First-principles data

Ti2ON2 in C2/m, (001)-oriented surface | r²SCAN | ionization potential: 6.02 eV
Li2Mn2GeO5 in Cm, (010)-oriented surface | r²SCAN | ionization potential: 3.92 eV